Calculated properties

Compound  Symmetry  System  Functional  Remark  Result
tetragonal SrNi₂Si₂  I4/mmm  biaxially strained by -2.4% in the (001) plane  LDA (VWN)  -  electronic density of states near the Fermi level (within about 0.2 eV) 0.580 states/eV per atom
tetragonal Ti₂Pt₂Cu₂InAl  P4̄m2  -  r2SCAN+rVV10  -  electronic density of states near the Fermi level (within about 0.2 eV) 0.399 states/eV per atom
LaHgS2  Pmma  -  HISS  -  electronic density of states near the Fermi level (within about 0.2 eV) 0.571 states/eV per atom
trigonal BaLaPd₂Sb₂  P3̄m1  -  DFT (PBEsol)  -  electronic density of states near the Fermi level (within about 0.2 eV) 0.431 states/eV per atom; VRH shear modulus G 25.29 GPa; E_Hill 67.75 GPa; single-crystal elastic constant C11 128.0 GPa; single-crystal elastic constant C12 91.43 GPa; single-crystal elastic constant C13 37.97 GPa
La2AsO2  I4/mmm  on the lattice of Y2AsO2  DFT (PBEsol)  -  electronic density of states near the Fermi level (within about 0.2 eV) 0.282 states/eV per atom
orthorhombic Ti₄Co₃Cu  Pmmm  applied [100]–[010] shear of +4.5%  DFT (PBEsol)  -  electronic density of states near the Fermi level (within about 0.2 eV) 1.085 states/eV per atom; spin polarisation in the vicinity of the Fermi level 6.05 %; maximum site-projected spin moment 0.335 μB; strain-induced change in total energy 5.568 meV atom⁻¹; shearing stress 3.030 GPa
YCuZn4  R3m  -  SG4  -  electronic density of states near the Fermi level (within about 0.2 eV) 0.493 states/eV per atom
orthorhombic AuPd  Pmmn  -  r2SCAN meta-GGA  doubtful: the average over energy may be far from the value at the Fermi level itself, and can even change the other way  electronic density of states near the Fermi level (within about 0.2 eV) 0.845 states/eV per atom; Fermi velocity averaged over the Fermi surface 3.466 10⁵ m/s
hexagonal MgTi₅  P6̄m2  pressurized to 10 GPa  HSE03  -  electronic density of states near the Fermi level (within about 0.2 eV) 0.580 states/eV per atom
tetragonal MnCoSe₂  P4̄m2  -  SCAN+rVV10  -  electronic density of states near the Fermi level (within about 0.2 eV) 0.680 states/eV per atom; Fermi velocity averaged over the Fermi surface 2.451 10⁵ m/s; spin polarisation in the vicinity of the Fermi level -9.37 %; maximum site-projected spin moment 4.201 μB
CaLaPd  I4mm  -  HISS+SOC  -  electronic density of states near the Fermi level (within about 0.2 eV) 0.724 states/eV per atom; Fermi velocity averaged over the Fermi surface 4.238 10⁵ m/s
GaB2As3  P3m1  on the lattice of GaB2P3  r2SCAN meta-GGA  -  electronic density of states near the Fermi level (within about 0.2 eV) 0.056 states/eV per atom
hexagonal NiSn  P6/mmm  -  DFT (PBEsol)  -  electronic density of states near the Fermi level (within about 0.2 eV) 0.623 states/eV per atom
rhombohedral Mo₂W₅  R3̄m  -  r2SCAN meta-GGA  -  electronic density of states near the Fermi level (within about 0.2 eV) 0.445 states/eV per atom
tetragonal La₂Cr₂O₃S₂  I4/mmm  -  r2SCAN+rVV10  not the ground state  electronic density of states near the Fermi level (within about 0.2 eV) 0.258 states/eV per atom; spin polarisation in the vicinity of the Fermi level 98.30 %; maximum site-projected spin moment 3.252 μB
LaBr2  R3m  +1.2% biaxial strain in the (0001) plane  r2SCAN+D3(BJ)  doubtful: the average over energy may be far from the value at the Fermi level itself, and can even change the other way  electronic density of states near the Fermi level (within about 0.2 eV) 1.512 states/eV per atom
hexagonal SrIr₅  P6/mmm  -  HSE12  -  electronic density of states near the Fermi level (within about 0.2 eV) 0.867 states/eV per atom
Sr2Ir2AlSi  P4mm  -4.5% biaxial strain in the (001) plane  SCAN  -  electronic density of states near the Fermi level (within about 0.2 eV) 0.683 states/eV per atom; strain-induced change in total energy 55.31 meV atom⁻¹; mean biaxial stress (tension positive) -7.678 GPa
tetragonal PtAu₂Zn  P4/mmm  with the lattice vectors of NiAu₂Zn  HSE06 hybrid DFT  -  electronic density of states near the Fermi level (within about 0.2 eV) 0.151 states/eV per atom
orthorhombic CuSn₅  Cmmm  -  AM05  -  electronic density of states near the Fermi level (within about 0.2 eV) 0.485 states/eV per atom
BSb  R-3m  -  r2SCAN meta-GGA  -  electronic density of states near the Fermi level (within about 0.2 eV) 0.040 states/eV per atom
monoclinic In₃Ge₂Bi₂  C2/m  -  DFT-LDA  -  electronic density of states near the Fermi level (within about 0.2 eV) 0.395 states/eV per atom
Al2PtPd  P4/mmm  -  HSE06 hybrid DFT  -  electronic density of states near the Fermi level (within about 0.2 eV) 0.260 states/eV per atom; Fermi velocity averaged over the Fermi surface 12.07 10⁵ m/s
Sn4SiGe3  R3m  -  HSE06 hybrid DFT  -  electronic density of states near the Fermi level (within about 0.2 eV) 0.051 states/eV per atom
tetragonal Co₃Ge  I4/mmm  -  DFT (PBEsol)  -  electronic density of states near the Fermi level (within about 0.2 eV) 1.222 states/eV per atom; Fermi velocity averaged over the Fermi surface 2.132 10⁵ m/s; spin polarisation in the vicinity of the Fermi level -52.33 %; maximum site-projected spin moment 1.327 μB
orthorhombic WHfTaC₃  Imm2  -  r2SCAN meta-GGA  -  electronic density of states near the Fermi level (within about 0.2 eV) 0.324 states/eV per atom; direction-averaged ωp 6.415 eV; product of resistivity and electron mean free path, averaged over directions 9.082 10⁻¹⁶ Ω m²
rhombohedral MgCu₂Zn₂O₅  R3m  -  HSE06 hybrid DFT  -  electronic density of states near the Fermi level (within about 0.2 eV) 0.270 states/eV per atom
trigonal Ta₅W  P3̄m1  pressurized to 16 GPa  HSE06 hybrid DFT  -  electronic density of states near the Fermi level (within about 0.2 eV) 0.757 states/eV per atom
tetragonal NiGe  P4/nmm  biaxially strained by -4.5% in the (110) plane  r2SCAN meta-GGA  -  electronic density of states near the Fermi level (within about 0.2 eV) 0.321 states/eV per atom; Fermi velocity averaged over the Fermi surface 5.577 10⁵ m/s; strain-induced change in total energy 71.88 meV atom⁻¹; mean biaxial stress (tension positive) -22.12 GPa
cubic Mg₂LiAg  Fm3̄m  -  r2SCAN+rVV10  -  electronic density of states near the Fermi level (within about 0.2 eV) 0.320 states/eV per atom; Fermi velocity averaged over the Fermi surface 10.88 10⁵ m/s; direction-averaged ωp 7.672 eV; product of resistivity and electron mean free path, averaged over directions 9.668 10⁻¹⁶ Ω m²
tetragonal GaAsSiO  P4/nmm  -  DFT (PBEsol)  -  electronic density of states near the Fermi level (within about 0.2 eV) 0.296 states/eV per atom
tetragonal Ti₃Au  P4/mmm  biaxially strained by +2% in the (001) plane  r2SCAN meta-GGA  -  electronic density of states near the Fermi level (within about 0.2 eV) 0.959 states/eV per atom; Fermi velocity averaged over the Fermi surface 2.307 10⁵ m/s; strain-induced change in total energy 3.103 meV atom⁻¹; mean biaxial stress (tension positive) 1.136 GPa